Within the study of a defect in HSE06 (with r2SCAN's lattice and size correction), magnesium-site vanadium in wolframite-type MgMoO₄ is found to have a donor level below the CBM (HSE06) of 0.70 eV, a defect acceptor charge transition level (CTL) relative to EV from the HSE06 hybrid functional of 3.79 eV and a deepest defect transition level measured from the nearer of the VBM and CBM (HSE06) of 2.01 eV.
A Si_{Bi} center in BiSc₃S₆ (space group P2₁/m) was studied in the study of a defect in HSE06 (with r2SCAN's lattice and size correction), where its donor level below the CBM (HSE06) equals 1.38 eV, its defect acceptor charge transition level (CTL) relative to EV from the HSE06 hybrid functional equals 1.03 eV and its deepest defect transition level measured from the nearer of the VBM and CBM (HSE06) equals 1.03 eV.
A F_{O} center in ordered Hf₀.₈₇₅Zr₀.₁₂₅O₂ (space group P1̄) was studied in the study of a defect in HSE06 (with r2SCAN's lattice and size correction), where its donor level below the CBM (HSE06) equals 0.48 eV and its deepest defect transition level measured from the nearer of the VBM and CBM (HSE06) equals 0.48 eV.
An In_{Cu} center in CuHg₂InSe₄ (space group Cm) was studied in a hydrogen-like model (on r2SCAN+rVV10's band mass) (remark: a hydrogen-like estimate), where its donor level below the CBM (HSE06) equals 0.01 eV and its deepest defect transition level measured from the nearer of the VBM and CBM (HSE06) equals 0.03 eV.
Within the study of a defect in HSE06 (with r2SCAN's lattice and size correction), a Se_{Sn} center in Ti₃Sn₂O₁₀ (space group Cmm2) is found to have a donor level below the CBM (HSE06) of 1.92 eV and a deepest defect transition level measured from the nearer of the VBM and CBM (HSE06) of 1.51 eV.
Within a hydrogen-like model (on r2SCAN's band mass), a P_{Si} center in ordered BeGe₀.₅Si₀.₅As₂ (space group I4̄) (remark: a hydrogen-like estimate) is found to have a donor level below the CBM (HSE06) of 0.03 eV and a deepest defect transition level measured from the nearer of the VBM and CBM (HSE06) of 0.03 eV.
Sn on In's site in bixbyite In2O3 (space group Ia-3) was studied in a hydrogen-like model (on r2SCAN's band mass) (remark: a hydrogen-like estimate), where its donor level below the CBM (HSE06) equals 0.03 eV and its deepest defect transition level measured from the nearer of the VBM and CBM (HSE06) equals 0.03 eV.
Within the study of a defect in HSE06 (with r2SCAN's lattice and size correction), a Cᵢ center in defect spinel Zn₂Ti₃O₈ is found to have a donor level below the CBM (HSE06) of 0.90 eV, a defect acceptor charge transition level (CTL) relative to EV from the HSE06 hybrid functional of 3.59 eV and a deepest defect transition level measured from the nearer of the VBM and CBM (HSE06) of 1.04 eV.
A Sb_{Bi} center in orthorhombic BiSbSe₃ was studied in the study of a defect in HSE06 (with r2SCAN+rVV10's lattice and size correction), where its donor level below the CBM (HSE06) equals 1.23 eV and its deepest defect transition level measured from the nearer of the VBM and CBM (HSE06) equals 0.20 eV.
Within a hydrogen-like model (on r2SCAN+rVV10's band mass), a Bi_{Ge} center in Bi₂Ge₂S₅ (space group P3̄m1) (remark: a hydrogen-like estimate) is found to have a donor level below the CBM (HSE06) of 0.00 eV and a deepest defect transition level measured from the nearer of the VBM and CBM (HSE06) of 0.00 eV.
Within the study of a defect in HSE06 (with r2SCAN+rVV10's lattice and size correction), a Sc_{Mg} center in ordered MgSe₀.₇₅S₀.₂₅ (space group R3m) is found to have a donor level below the CBM (HSE06) of 0.60 eV and a deepest defect transition level measured from the nearer of the VBM and CBM (HSE06) of 0.60 eV.
A Mo_{Ca} center in rock-salt CaO (space group Fm3̄m) was studied in the study of a defect in HSE06 (with r2SCAN's lattice and size correction), where its donor level below the CBM (HSE06) equals 0.78 eV, its defect acceptor charge transition level (CTL) relative to EV from the HSE06 hybrid functional equals 4.84 eV and its deepest defect transition level measured from the nearer of the VBM and CBM (HSE06) equals 2.52 eV.
A Mo_{Ga} center in Lu₃Ga₅O₁₂ garnet was studied in the study of a defect in HSE06 (with r2SCAN's lattice and size correction), where its donor level below the CBM (HSE06) equals 1.14 eV and its deepest defect transition level measured from the nearer of the VBM and CBM (HSE06) equals 2.45 eV.
Within the study of a defect in HSE06 (with r2SCAN+rVV10's lattice and size correction), a Rh_{Cd} center in ordered Mg₀.₅Cd₀.₂₅Zn₀.₂₅Se (space group I4̄2m) is found to have a donor level below the CBM (HSE06) of 2.21 eV, a defect acceptor charge transition level (CTL) relative to EV from the HSE06 hybrid functional of 2.22 eV and a deepest defect transition level measured from the nearer of the VBM and CBM (HSE06) of 0.52 eV.
A Na_{Ce} center in fluorite CeO₂ was studied in the study of a defect in HSE06 (with r2SCAN's lattice and size correction), where its donor level below the CBM (HSE06) equals 2.87 eV, its defect acceptor charge transition level (CTL) relative to EV from the HSE06 hybrid functional equals 1.60 eV and its deepest defect transition level measured from the nearer of the VBM and CBM (HSE06) equals 1.60 eV.
As on Al's site in SrAl2O4 (space group P63) was studied in the study of a defect in HSE06 (with r2SCAN's lattice and size correction), where its donor level below the CBM (HSE06) equals 2.83 eV and its deepest defect transition level measured from the nearer of the VBM and CBM (HSE06) equals 2.83 eV.